Relaxed structures from a DFT study of V on Si's site at the Si core of the Frank partial of vacancy type in SiC (P63mc)

They can include metastable forms and reference structures, such as a clean host or a free molecule. Learned potentials proposed many of the starting structures, and made any amorphous part.

The defect in the dipole's cell (C360Si359V, charge +1), relaxed in r2SCAN:
720
Lattice="15.9459 -19.0004 0.0069 16.0182 19.0004 0.1043 0 0 12.3107" pbc="T T T"
C 15.935 -9.075 0.032
Si 19.473 -8.434 0.048
C 21.253 -8.993 0.053
Si 24.797 -8.039 0.066
C 14.196 -6.492 0.051
C 19.481 -6.544 0.07
Si 15.981 -5.931 0.067
Si 21.234 -5.865 0.072
C 16.031 -4.06 0.102
C 21.252 -3.995 0.091
C 10.71 -3.71 0.067
Si 17.793 -3.438 0.106
Si 12.549 -3.338 0.101
C 17.874 -1.564 0.142
Si 21.34 -0.912 0.13
C 8.989 2.864 0.119
C 19.479 3.426 0.142
Si 21.228 4.005 0.125
Si 16.026 4.059 0.147
C 10.688 5.605 0.115
Si 7.118 5.747 0.067
C 16.008 5.932 0.12
C 21.269 5.858 0.099
Si 12.456 6.375 0.117
Si 17.766 6.575 0.111
C 7.127 7.656 0.065
C 12.467 8.255 0.096
C 17.767 8.466 0.089
Si 10.659 8.682 0.087
Si 15.99 9.079 0.09
C 10.662 10.566 0.067
C 12.693 -1.512 0.183
Si 10.982 -0.871 0.233
Si 16.131 -0.935 0.154
C 16.123 0.93 0.183
Si 14.386 1.551 0.202
Si 19.511 1.558 0.195
C 14.291 3.41 0.159
Si 10.733 3.745 0.153
C 11.045 0.918 0.291
C 21.239 0.916 0.254
Si 9.224 1.023 0.397
Si 6.357 0.231 1.224
C 4.494 -0.357 1.347
C 8 -3.318 1.407
C 2.63 -2.901 1.448
Si 4.46 -2.305 1.42
Si 0.796 0.325 1.43
C 25.248 0.473 1.357
C 16.784 -16.753 1.473
C 18.618 -14.2 1.522
C 13.229 -14.044 1.504
Si 15.031 -13.489 1.517
Si 20.407 -13.517 1.549
C 15.039 -11.573 1.545
C 9.726 -11.114 1.521
Si 13.281 -10.83 1.539
C 7.944 -8.391 1.503
Si 11.512 -8.152 1.54
C 6.166 -5.675 1.478
Si 7.971 -5.225 1.463
Si 24.207 -1.109 1.516
C 30.896 -0.306 1.547
Si 27.213 0.547 1.516
C 6.35 2.286 1.48
Si 2.668 2.879 1.472
C 20.401 -11.586 1.575
Si 18.608 -10.995 1.563
C 18.599 -9.094 1.582
C 13.263 -8.938 1.557
C 23.924 -8.743 1.602
Si 16.829 -8.457 1.577
Si 22.118 -8.302 1.596
C 16.845 -6.567 1.603
C 22.119 -6.428 1.61
C 11.519 -6.269 1.557
Si 18.61 -5.936 1.612
Si 13.339 -5.834 1.591
Si 23.864 -5.701 1.603
C 18.649 -4.061 1.639
C 13.399 -3.985 1.636
C 23.845 -3.867 1.601
Si 15.182 -3.419 1.646
Si 20.396 -3.401 1.637
Si 9.818 -3.012 1.609
Si 25.508 -2.97 1.59
C 29.113 -2.933 1.574
C 27.367 2.513 1.568
Si 29.195 3.026 1.581
Si 8.039 3.307 1.632
Si 23.855 3.758 1.571
C 8.029 5.219 1.618
C 23.928 5.615 1.598
Si 25.744 5.986 1.604
Si 9.776 6.097 1.646
Si 20.41 6.513 1.639
C 9.796 7.983 1.628
Si 7.981 8.375 1.606
C 15.122 8.424 1.633
C 20.416 8.392 1.621
Si 23.993 8.719 1.611
Si 13.328 8.941 1.631
Si 18.654 9.08 1.624
C 13.319 10.843 1.61
C 18.642 10.977 1.607
Si 11.511 11.298 1.604
Si 22.202 11.415 1.603
Si 16.859 11.634 1.605
C 11.497 13.217 1.593
C 16.842 13.556 1.586
Si 13.221 14.086 1.586
Si 18.641 14.174 1.579
Si 14.978 16.754 1.561
C 15.279 -1.554 1.692
C 20.495 -1.539 1.675
Si 13.55 -0.916 1.72
Si 18.727 -0.934 1.685
C 18.689 0.93 1.734
Si 16.95 1.564 1.722
C 11.679 3.321 1.704
C 16.891 3.44 1.689
C 22.067 3.368 1.661
Si 13.408 3.99 1.693
Si 18.632 4.062 1.679
C 13.37 5.842 1.661
C 18.637 5.935 1.653
Si 15.123 6.538 1.655
C 9.952 -1.181 1.801
C 13.569 0.926 1.752
Si 11.828 1.506 1.805
Si 22.114 1.524 1.793
C 8.766 -0.07 2.045
C 7.284 -0.56 2.611
Si 7.182 -2.51 2.901
Si 3.57 0.306 2.92
C 14.044 -16.693 3.012
Si 15.88 -16.097 3.019
Si 12.371 -13.319 3.048
Si 8.846 -7.852 3.041
C 8.833 -5.953 3.02
Si 5.314 -4.947 3.009
C 5.347 -3.003 2.97
C 1.721 -0.324 2.959
V 24.477 1.091 2.966
C 3.588 2.238 3.002
Si 5.406 2.909 3.028
C 15.913 -14.173 3.05
Si 17.714 -13.555 3.064
C 17.716 -11.636 3.094
C 12.371 -11.403 3.072
Si 15.941 -10.97 3.088
Si 21.264 -10.883 3.122
Si 10.631 -10.578 3.062
C 15.935 -9.075 3.109
C 21.253 -8.992 3.129
C 10.598 -8.686 3.072
Si 14.177 -8.37 3.102
Si 19.474 -8.432 3.126
Si 24.797 -8.038 3.141
C 14.196 -6.491 3.127
C 19.485 -6.54 3.148
C 24.799 -6.16 3.139
Si 15.982 -5.931 3.145
Si 10.661 -5.574 3.095
Si 26.523 -5.269 3.136
C 10.71 -3.71 3.144
Si 23.002 -3.3 3.142
C 26.494 -3.324 3.13
Si 28.171 -2.335 3.11
C 23.193 -1.338 3.129
C 28.072 -0.27 3.064
Si 29.98 0.358 3.086
C 24.644 3.01 3.112
Si 26.54 3.27 3.121
C 5.383 4.873 3.08
C 26.578 5.203 3.142
Si 7.118 5.747 3.144
Si 23.072 6.32 3.142
C 7.127 7.656 3.143
C 23.076 8.195 3.148
C 10.662 10.567 3.144
C 21.305 10.845 3.144
C 15.974 10.982 3.148
Si 14.175 11.552 3.145
Si 19.539 11.587 3.142
C 14.149 13.495 3.127
C 19.529 13.507 3.122
Si 15.932 14.187 3.122
C 15.906 16.117 3.102
Si 17.732 16.751 3.089
Si 21.239 -5.859 3.151
C 16.032 -4.06 3.179
C 21.264 -3.98 3.169
Si 17.794 -3.437 3.184
Si 12.549 -3.338 3.179
C 17.876 -1.563 3.22
Si 16.132 -0.935 3.233
Si 21.352 -0.9 3.215
C 8.989 2.864 3.197
C 14.292 3.41 3.237
C 19.485 3.427 3.223
Si 10.733 3.746 3.23
Si 21.237 3.994 3.21
Si 16.028 4.059 3.226
C 10.688 5.605 3.193
C 16.009 5.931 3.198
C 21.273 5.85 3.179
Si 12.456 6.375 3.195
Si 17.767 6.574 3.189
C 12.467 8.255 3.174
C 17.767 8.465 3.167
Si 10.658 8.682 3.165
Si 21.321 8.956 3.156
Si 15.99 9.079 3.168
C 12.693 -1.512 3.26
Si 10.982 -0.871 3.311
C 16.126 0.93 3.264
C 21.276 0.929 3.33
Si 14.388 1.551 3.281
Si 19.527 1.563 3.275
C 11.044 0.918 3.369
Si 9.224 1.023 3.475
Si 6.357 0.231 4.301
C 4.494 -0.357 4.425
Si 7.971 -5.225 4.541
C 7.999 -3.318 4.484
C 2.629 -2.901 4.526
Si 4.459 -2.305 4.498
Si 0.798 0.325 4.509
Si 2.668 2.879 4.549
C 16.785 -16.753 4.551
C 18.618 -14.199 4.599
C 13.231 -14.044 4.583
Si 15.032 -13.489 4.593
Si 20.407 -13.517 4.626
C 15.039 -11.573 4.621
C 9.727 -11.112 4.598
Si 18.608 -10.995 4.64
Si 13.281 -10.831 4.614
C 13.263 -8.938 4.631
C 7.944 -8.391 4.58
Si 11.512 -8.152 4.616
C 11.519 -6.27 4.634
C 6.165 -5.675 4.555
C 30.901 -0.306 4.627
C 25.361 0.383 4.574
Si 27.255 0.519 4.609
C 6.35 2.286 4.558
Si 14.98 16.754 4.64
C 20.401 -11.586 4.652
C 18.599 -9.094 4.658
C 23.924 -8.743 4.679
Si 16.83 -8.457 4.654
Si 22.118 -8.303 4.673
C 16.846 -6.567 4.68
C 22.119 -6.43 4.687
Si 18.611 -5.935 4.69
Si 13.339 -5.835 4.668
Si 23.865 -5.706 4.678
C 18.651 -4.06 4.716
C 13.399 -3.985 4.713
C 23.848 -3.874 4.678
Si 15.182 -3.419 4.723
Si 20.398 -3.399 4.717
Si 9.818 -3.012 4.686
Si 25.513 -2.988 4.678
C 29.115 -2.933 4.653
Si 24.245 -1.118 4.688
C 27.374 2.506 4.657
Si 29.198 3.025 4.663
Si 8.038 3.307 4.71
Si 23.861 3.786 4.674
C 8.029 5.219 4.696
C 23.929 5.631 4.673
C 13.37 5.842 4.738
C 18.639 5.934 4.731
Si 25.747 5.99 4.686
Si 9.776 6.097 4.723
Si 15.123 6.538 4.733
Si 20.412 6.511 4.718
C 9.796 7.983 4.706
Si 7.981 8.375 4.684
C 15.122 8.424 4.711
C 20.417 8.391 4.698
Si 23.993 8.72 4.687
Si 13.328 8.942 4.709
Si 18.654 9.079 4.702
C 13.319 10.843 4.687
C 18.642 10.977 4.685
Si 11.511 11.299 4.681
Si 22.202 11.415 4.68
Si 16.859 11.634 4.683
C 11.497 13.219 4.669
C 16.842 13.556 4.664
Si 13.222 14.086 4.663
Si 18.641 14.174 4.656
C 15.279 -1.555 4.769
C 20.501 -1.536 4.751
Si 13.55 -0.916 4.797
Si 18.732 -0.935 4.762
C 13.569 0.926 4.829
C 18.706 0.93 4.812
Si 16.96 1.564 4.8
C 11.679 3.321 4.781
C 16.894 3.44 4.767
C 22.08 3.361 4.758
Si 13.408 3.99 4.771
Si 18.636 4.061 4.761
C 9.951 -1.181 4.879
Si 11.828 1.506 4.883
Si 22.164 1.522 4.893
C 8.766 -0.07 5.122
C 7.283 -0.56 5.689
C 5.347 -3.003 6.047
Si 7.182 -2.51 5.979
C 1.722 -0.324 6.038
Si 3.57 0.306 5.998
Si 24.54 1.257 5.977
C 14.046 -16.693 6.092
Si 15.88 -16.096 6.097
C 15.914 -14.173 6.127
Si 17.714 -13.555 6.141
Si 12.381 -13.302 6.127
Si 10.635 -10.573 6.139
C 10.599 -8.683 6.149
Si 8.846 -7.851 6.119
C 8.833 -5.952 6.097
Si 5.314 -4.947 6.087
C 3.588 2.238 6.08
Si 5.406 2.909 6.106
C 17.717 -11.636 6.171
C 12.38 -11.391 6.151
Si 15.942 -10.97 6.165
Si 21.264 -10.884 6.199
C 15.935 -9.075 6.186
C 21.253 -8.993 6.207
Si 14.177 -8.37 6.178
Si 19.473 -8.434 6.204
Si 24.798 -8.039 6.219
C 14.196 -6.491 6.204
C 19.482 -6.544 6.225
C 24.8 -6.162 6.216
Si 15.981 -5.931 6.222
Si 21.235 -5.865 6.23
Si 10.661 -5.574 6.172
Si 26.525 -5.271 6.217
C 21.255 -3.995 6.247
C 10.71 -3.71 6.221
Si 22.99 -3.319 6.225
C 26.501 -3.335 6.214
Si 28.174 -2.337 6.192
C 23.156 -1.419 6.212
C 28.096 -0.275 6.155
Si 29.984 0.355 6.171
C 24.692 3.077 6.188
Si 26.551 3.32 6.204
C 5.383 4.873 6.158
C 26.597 5.237 6.22
Si 7.118 5.747 6.222
Si 23.071 6.329 6.222
C 7.127 7.656 6.22
C 23.076 8.201 6.225
C 17.767 8.465 6.245
Si 10.659 8.682 6.242
Si 21.32 8.958 6.233
Si 15.99 9.079 6.245
C 10.662 10.566 6.222
C 21.304 10.847 6.222
C 15.974 10.983 6.226
Si 14.175 11.552 6.223
Si 19.539 11.588 6.22
C 14.149 13.494 6.205
C 19.529 13.507 6.199
Si 15.932 14.188 6.2
C 15.906 16.117 6.181
Si 17.732 16.751 6.167
C 16.032 -4.06 6.256
Si 17.794 -3.437 6.26
Si 12.549 -3.338 6.256
C 17.877 -1.563 6.295
C 12.692 -1.512 6.338
Si 16.133 -0.936 6.308
Si 21.361 -0.912 6.3
C 16.128 0.93 6.338
C 8.989 2.864 6.274
C 14.293 3.41 6.314
C 19.491 3.424 6.303
Si 10.733 3.745 6.308
Si 21.241 3.996 6.298
Si 16.029 4.058 6.303
C 10.688 5.605 6.27
C 16.009 5.931 6.275
C 21.273 5.852 6.259
Si 12.456 6.375 6.273
Si 17.767 6.574 6.267
C 12.467 8.255 6.252
Si 10.981 -0.871 6.388
C 11.044 0.917 6.446
C 21.308 0.921 6.422
Si 14.389 1.55 6.357
Si 19.55 1.557 6.357
Si 9.223 1.023 6.552
Si 6.357 0.231 7.379
C 4.494 -0.357 7.503
C 16.785 -16.753 7.63
C 6.165 -5.674 7.633
Si 7.971 -5.224 7.618
C 8 -3.318 7.562
C 2.63 -2.901 7.604
Si 4.459 -2.305 7.576
Si 0.797 0.324 7.589
C 25.274 0.453 7.562
C 6.35 2.286 7.636
Si 2.668 2.879 7.627
C 18.618 -14.199 7.677
C 13.233 -14.04 7.66
Si 15.033 -13.488 7.671
Si 20.407 -13.517 7.704
C 15.041 -11.571 7.699
C 20.401 -11.586 7.73
C 9.73 -11.102 7.676
Si 18.608 -10.996 7.717
Si 13.285 -10.825 7.693
C 18.598 -9.095 7.736
C 13.264 -8.934 7.71
Si 16.829 -8.458 7.732
C 7.944 -8.388 7.657
Si 11.513 -8.15 7.694
C 11.519 -6.268 7.712
Si 13.339 -5.834 7.746
C 29.116 -2.935 7.734
Si 24.233 -1.109 7.723
C 30.903 -0.307 7.709
Si 27.206 0.527 7.666
C 27.369 2.517 7.73
Si 29.194 3.026 7.739
Si 23.872 3.803 7.747
C 23.931 5.645 7.749
C 11.498 13.215 7.749
C 16.842 13.556 7.742
Si 13.221 14.085 7.743
Si 18.641 14.174 7.734
Si 14.979 16.754 7.719
C 23.925 -8.744 7.757
Si 22.118 -8.306 7.751
C 16.844 -6.568 7.758
C 22.118 -6.435 7.765
Si 18.609 -5.937 7.767
Si 23.866 -5.713 7.759
C 18.647 -4.063 7.793
C 13.399 -3.985 7.791
C 23.846 -3.89 7.758
Si 15.182 -3.419 7.8
Si 20.394 -3.403 7.794
Si 9.818 -3.012 7.764
Si 25.502 -2.98 7.755
C 15.278 -1.555 7.845
C 20.492 -1.54 7.828
Si 18.73 -0.936 7.838
Si 8.038 3.307 7.787
C 16.894 3.439 7.844
C 22.089 3.362 7.838
Si 13.408 3.99 7.848
Si 18.636 4.059 7.838
C 8.029 5.219 7.773
C 13.37 5.842 7.815
C 18.639 5.934 7.808
Si 25.753 6.003 7.763
Si 9.776 6.097 7.801
Si 15.123 6.538 7.81
Si 20.411 6.513 7.795
C 9.796 7.982 7.784
Si 7.982 8.374 7.761
C 15.122 8.424 7.788
C 20.416 8.393 7.776
Si 23.994 8.724 7.766
Si 13.328 8.941 7.786
Si 18.654 9.08 7.779
C 13.319 10.842 7.765
C 18.642 10.978 7.762
Si 11.511 11.297 7.76
Si 22.202 11.417 7.758
Si 16.858 11.634 7.761
Si 13.55 -0.916 7.874
C 13.569 0.926 7.905
C 18.704 0.929 7.884
Si 16.96 1.564 7.873
C 11.678 3.321 7.858
C 9.952 -1.181 7.957
Si 11.828 1.506 7.959
Si 22.17 1.52 8.02
C 8.766 -0.07 8.2
C 7.284 -0.56 8.766
Si 24.472 1.281 9.022
C 5.347 -3.003 9.125
Si 7.182 -2.51 9.056
C 1.722 -0.325 9.117
Si 3.57 0.306 9.076
C 14.042 -16.693 9.169
Si 15.878 -16.097 9.174
C 15.913 -14.173 9.205
Si 17.714 -13.555 9.219
Si 12.383 -13.298 9.203
C 17.717 -11.636 9.249
C 12.383 -11.387 9.228
Si 15.942 -10.97 9.244
Si 10.637 -10.57 9.218
C 10.599 -8.681 9.227
Si 8.846 -7.85 9.197
C 8.833 -5.951 9.175
Si 5.314 -4.947 9.165
C 28.064 -0.272 9.222
Si 29.968 0.356 9.243
C 3.588 2.238 9.158
Si 5.406 2.909 9.183
C 5.383 4.873 9.236
Si 17.732 16.751 9.245
Si 21.264 -10.885 9.277
C 15.935 -9.075 9.264
C 21.252 -8.995 9.285
Si 14.177 -8.368 9.257
Si 19.472 -8.435 9.281
Si 24.799 -8.042 9.298
C 14.195 -6.491 9.282
C 19.481 -6.546 9.303
C 24.801 -6.168 9.296
Si 15.981 -5.931 9.3
Si 21.234 -5.867 9.306
Si 10.661 -5.574 9.251
Si 26.523 -5.271 9.294
C 16.031 -4.06 9.334
C 21.252 -3.998 9.324
C 10.71 -3.71 9.299
Si 17.792 -3.438 9.337
Si 12.55 -3.338 9.334
Si 22.989 -3.318 9.295
C 26.495 -3.338 9.29
Si 28.163 -2.336 9.267
C 23.152 -1.419 9.274
C 24.696 3.096 9.261
Si 26.545 3.326 9.277
C 26.601 5.245 9.296
C 10.688 5.605 9.348
Si 7.118 5.747 9.3
C 21.272 5.855 9.335
Si 23.071 6.333 9.298
Si 17.766 6.575 9.343
C 7.127 7.656 9.298
C 23.076 8.205 9.303
C 12.468 8.254 9.329
C 17.767 8.466 9.322
Si 10.659 8.681 9.32
Si 21.32 8.96 9.311
Si 15.99 9.079 9.323
C 10.663 10.564 9.3
C 21.304 10.848 9.299
C 15.974 10.982 9.304
Si 14.175 11.551 9.3
Si 19.538 11.588 9.298
C 14.149 13.494 9.284
C 19.529 13.508 9.277
Si 15.931 14.187 9.278
C 15.906 16.117 9.26
C 17.872 -1.564 9.372
C 12.693 -1.512 9.415
Si 16.13 -0.935 9.385
Si 21.353 -0.913 9.374
C 16.125 0.93 9.412
Si 14.387 1.55 9.432
Si 19.53 1.555 9.437
C 8.989 2.864 9.352
C 14.291 3.41 9.391
C 19.487 3.425 9.38
Si 10.733 3.745 9.385
Si 21.24 3.998 9.37
Si 16.027 4.058 9.379
C 16.008 5.931 9.352
Si 12.456 6.375 9.35
Si 10.982 -0.871 9.466
C 11.045 0.917 9.524
C 21.267 0.917 9.509
Si 9.224 1.023 9.63
Si 6.358 0.231 10.457
C 8 -3.318 10.64
C 4.495 -0.357 10.581
C 25.25 0.462 10.61
C 16.784 -16.753 10.707
C 13.232 -14.041 10.737
Si 15.032 -13.489 10.749
C 7.944 -8.389 10.736
C 6.166 -5.674 10.711
Si 7.971 -5.224 10.696
C 2.63 -2.901 10.681
Si 4.46 -2.305 10.653
Si 0.794 0.324 10.665
Si 27.182 0.533 10.734
C 6.35 2.286 10.713
Si 2.667 2.878 10.705
C 18.617 -14.2 10.755
Si 20.407 -13.517 10.782
C 15.041 -11.571 10.777
C 20.401 -11.587 10.808
C 9.73 -11.102 10.753
Si 18.607 -10.996 10.796
Si 13.285 -10.824 10.771
C 18.598 -9.096 10.814
C 13.265 -8.934 10.789
C 23.925 -8.744 10.836
Si 16.829 -8.458 10.81
Si 22.118 -8.305 10.829
Si 11.513 -8.15 10.774
C 16.843 -6.568 10.836
C 22.118 -6.435 10.842
C 11.519 -6.268 10.79
Si 18.608 -5.938 10.845
Si 13.339 -5.835 10.824
Si 23.865 -5.711 10.835
C 23.844 -3.889 10.833
Si 9.819 -3.012 10.842
Si 25.498 -2.977 10.828
C 29.111 -2.932 10.81
Si 24.227 -1.105 10.777
C 30.892 -0.307 10.783
C 27.364 2.518 10.805
Si 29.19 3.026 10.815
Si 23.87 3.807 10.812
C 23.93 5.647 10.826
Si 25.753 6.003 10.838
Si 7.982 8.375 10.839
Si 23.993 8.722 10.845
C 13.319 10.842 10.843
C 18.642 10.978 10.84
Si 11.511 11.297 10.837
Si 22.202 11.416 10.836
Si 16.858 11.634 10.839
C 11.497 13.215 10.826
C 16.842 13.556 10.82
Si 13.22 14.086 10.82
Si 18.641 14.174 10.812
Si 14.976 16.753 10.796
C 18.645 -4.064 10.871
C 13.399 -3.985 10.869
Si 15.182 -3.419 10.879
Si 20.391 -3.406 10.868
C 15.279 -1.554 10.924
C 20.483 -1.545 10.902
Si 18.723 -0.936 10.914
Si 8.039 3.307 10.865
C 11.678 3.321 10.936
C 16.889 3.44 10.92
C 22.084 3.367 10.91
Si 13.408 3.99 10.926
Si 18.63 4.061 10.911
C 8.029 5.219 10.851
C 13.37 5.842 10.894
C 18.637 5.935 10.885
Si 9.776 6.097 10.879
Si 15.123 6.538 10.888
Si 20.409 6.516 10.87
C 9.796 7.982 10.861
C 15.122 8.424 10.866
C 20.416 8.395 10.853
Si 13.328 8.941 10.864
Si 18.653 9.081 10.857
C 9.952 -1.181 11.034
Si 13.55 -0.916 10.952
C 13.569 0.926 10.983
C 18.683 0.928 10.962
Si 11.828 1.506 11.037
Si 16.948 1.564 10.951
Si 22.143 1.523 11.08
C 8.766 -0.07 11.278
C 7.284 -0.56 11.844
Si 7.182 -2.51 12.134
Si 24.434 1.286 12.068
C 14.041 -16.693 12.245
Si 5.314 -4.947 12.242
C 5.347 -3.003 12.203
C 1.721 -0.325 12.192
Si 3.57 0.306 12.153
C 3.588 2.238 12.235
Si 15.878 -16.097 12.251
C 15.912 -14.173 12.284
Si 17.714 -13.555 12.297
Si 12.38 -13.301 12.28
C 17.716 -11.636 12.328
C 12.381 -11.39 12.305
Si 15.941 -10.97 12.322
Si 10.635 -10.575 12.296
C 10.598 -8.684 12.306
Si 14.177 -8.37 12.336
Si 8.846 -7.851 12.275
C 8.833 -5.952 12.253
Si 10.661 -5.574 12.329
Si 28.161 -2.336 12.343
C 23.139 -1.413 12.337
C 28.047 -0.271 12.298
Si 29.967 0.358 12.32
Si 5.406 2.909 12.261
C 24.694 3.089 12.328
Si 26.54 3.322 12.346
C 5.383 4.872 12.314
C 15.905 16.117 12.336
Si 17.731 16.75 12.322
Si 21.264 -10.884 12.355
C 24.799 -6.162 12.376
Si 26.523 -5.271 12.37
Si 22.985 -3.315 12.364
C 26.494 -3.336 12.364
C 26.599 5.239 12.373
Si 23.071 6.323 12.377
C 23.077 8.197 12.383
Si 21.321 8.957 12.389
C 21.305 10.846 12.377
C 15.974 10.983 12.381
Si 14.175 11.552 12.378
Si 19.539 11.587 12.375
C 14.149 13.494 12.36
C 19.53 13.507 12.355
Si 15.931 14.187 12.355
